Calculated properties

[HSE06] Cu₂MgBeAl₂Te₄Se₂ in P2, No. 3: E_f = -0.68 eV atom⁻¹
[r2SCAN] ordered Na₀.₁₂₅Li₁.₈₇₅O in F4̄3m, No. 216: E_f = -1.91 eV atom⁻¹
[r²SCAN+rVV10] Cd₂SiS₄ in I4̄2m, No. 121: E_f = -0.79 eV atom⁻¹
[r2SCAN] Ti₃H in P3̄m1, No. 164: E_f = -0.15 eV atom⁻¹